Calculated properties

BH2OC(CH3)(CHC(CH3)(O))* → BH2* + acac* on Mo(321), acac: acetylacetonate by RPBE//rev-vdW-DF2 (remark: a lower, chelated state may have been missed) => forward barrier E_a,fwd, referenced to the adsorbed reactant 0.50 eV
HCOOH* → CHOH* + O* on Ir(111) at a MeCp precoverage of 1.9 nm⁻², 1.61 nm² cell by r2SCAN+rVV10//rev-vdW-DF2 (remark: the same calculation in rev-vdW-DF2 missed its lab check on clean surfaces' barriers) => forward barrier E_a,fwd, referenced to the adsorbed reactant 0.74 eV, reverse activation energy relative to the separately adsorbed products 0.65 eV